Simulation summary

Compound & Symmetry & System & Theory & Remark & Result \\
\hline
Rb3As2 & #15 & - & MACE-MPA-0 (machine-learned potential) & - & bulk modulus B_0 14 GPa \\
kotulskite (PdTe) & - & tantalum dopant on a palladium site, 1 in every 16 substituted & HSE & doubtful: it includes the strain energy of another functional's geometry & ΔE_sub 1.0 eV \\
Ti5Ga2Sn & #69 & antimony dopant on a tin site, 1 in every 4 substituted & HSEsol & - & DOS within ~0.4 eV of E_F 0.716 states/eV per atom \\
LaYAsSb & R3m & (11-20) surface, 6.5 Å film & HSE & - & computed E_g (direct) 0.325 eV \\
Ga6Al2As7Sb & Cm & - & PET-OMAD-S (machine-learned potential) & - & elastic-constant Debye temperature T_D 308.5 K \\
D022 NbAl3 & I4/mmm & - & AM05 & - & DOS within ~0.4 eV of E_F 0.172 states/eV per atom \\
Cd4Hg3Se2Te5 & #1 & neutral missing tellurium atom (site 5 of 5), 28-atom cell, μ_i = μ_i(pure element) & GGA-PBEsol & - & E_form 1.5 eV \\
Si(010) slab & #11 & hydrogen-terminated film, 3.8 Å thick & r2SCAN+rVV10 & - & ionisation energy 5.8 eV \\